Calculated properties

ordered Hg0.2Zn0.8S (I-4) | SevenNet-0 (machine-learned potential) | lowest Γ-point phonon frequency excluding acoustic modes (imaginary reported as negative): 60.60 cm⁻¹